Calculated properties

[DFT-PBEsol] Cd5S2Se2Te (Imm2, No. 44) (remark: doubtful: the gap is so narrow that the bands may be inverted): directionally averaged hole effective mass (harmonic mean) = 0.445 m0
[DFT (LDA)] B2CSe (R3m): directionally averaged hole effective mass (harmonic mean) = 0.367 m0
[PBEsol+D3(BJ)] aluminum gallium arsenide Al2GaAs3 (Cc, No. 9): directionally averaged hole effective mass (harmonic mean) = 0.188 m0
[DFT-r2SCAN] CdGeBr6, two-dimensional crystal (remark: doubtful): directionally averaged hole effective mass (harmonic mean) = 1.557 m0
[DFT-PBE] Ga3Al2PAs4 (Cm, No. 8): directionally averaged hole effective mass (harmonic mean) = 0.153 m0
[r2SCAN+D3(BJ)] HfSSe (C2/m), sheet, 2 layers: directionally averaged hole effective mass (harmonic mean) = 0.228 m0
[DFT-r2SCAN] gallium aluminum arsenide GaAl3As4 (Cc, No. 9): directionally averaged hole effective mass (harmonic mean) = 0.228 m0
[DFT-PBE] indium aluminum gallium antimonide InAl2GaSb4 (Pmm2, No. 25): directionally averaged hole effective mass (harmonic mean) = 0.060 m0, VRH shear modulus G = 26.21 GPa, Young's modulus (Voigt–Reuss–Hill average) = 65.84 GPa, max. Γ phonon freq. (computed cell) = 306.5 1/cm, enthalpy of mixing ΔH_mix from the Pmm2 end members InGa3Sb4 and InAl3Sb4 = 1.130 meV/atom, Poisson's ratio (Hill) = 0.256
[DFT (LDA)] Sb2STe2 (R3m, No. 160): directionally averaged hole effective mass (harmonic mean) = 0.192 m0
[DFT-PBEsol] cubic CsSrCl3 (Pm-3m, No. 221) (remark: doubtful): directionally averaged hole effective mass (harmonic mean) = 2.025 m0
[PBE+D3(BJ)] W2Se3Te (C2/m): directionally averaged hole effective mass (harmonic mean) = 0.976 m0
[DFT-PBEsol] BeZn3S3Se (R3m, No. 160): directionally averaged hole effective mass (harmonic mean) = 0.375 m0, VRH shear modulus G = 35.79 GPa, Young's modulus (Voigt–Reuss–Hill average) = 93.21 GPa, C11 = 129.7 GPa, C12 = 53.13 GPa
[DFT-PBE] LaScAlGaO6 (R3, No. 146) (remark: doubtful): directionally averaged hole effective mass (harmonic mean) = 2.015 m0
[PW91] Cd4S3Te (Pmm2, No. 25): directionally averaged hole effective mass (harmonic mean) = 0.518 m0
[PBEsol+U] MgGeTi2O6 (R3, No. 146): directionally averaged hole effective mass (harmonic mean) = 4.001 m0
[DFT-PBE] In4Ga2ScAlN8 (C2, No. 5) (remark: doubtful): directionally averaged hole effective mass (harmonic mean) = 0.460 m0
[DFT-PBEsol] LaY2TaO7 (Cmcm): directionally averaged hole effective mass (harmonic mean) = 1.889 m0
[DFT-PBEsol] SnGeSi2O8 (P1, No. 1) (remark: doubtful): directionally averaged hole effective mass (harmonic mean) = 3.195 m0
[mBJ] B6N3As2P (P31m, No. 157): directionally averaged hole effective mass (harmonic mean) = 0.327 m0
[DFT-r2SCAN] Sn3SiO8 (C2, No. 5): directionally averaged hole effective mass (harmonic mean) = 2.220 m0
[rev-vdW-DF2] 2H-WS2 (P6_3/mmc, No. 194), two-dimensional crystal, layer count 5: directionally averaged hole effective mass (harmonic mean) = 0.693 m0
[DFT-PBE] CdHgZnS3 (P3m1): directionally averaged hole effective mass (harmonic mean) = 0.211 m0
[DFT-PBEsol] ScBN2 (Pmc2_1, No. 26): directionally averaged hole effective mass (harmonic mean) = 0.689 m0, max. Γ phonon freq. (computed cell) = 1048 1/cm
[DFT-PBE] LaScAs2O8 (I-4m2) (remark: doubtful): directionally averaged hole effective mass (harmonic mean) = 1.742 m0